{"formula": "RbMgRhH6", "sg": "F-43m, no. 216", "xc": "mBEEF", "CBM effective mass [m_e]": 0.78}
{"formula": "Rb2AuCl", "sg": "R3m, no. 160", "xc": "mTASK", "remark": "doubtful", "CBM effective mass [m_e]": 0.75}
{"formula": "Hf2TaNb5S12", "sg": "P1, no. 1", "xc": "TPSS", "CBM effective mass [m_e]": 0.53}
{"formula": "Sr3BSbO3", "sg": "P63/mmc", "xc": "GGA-PBEsol", "CBM effective mass [m_e]": 0.82}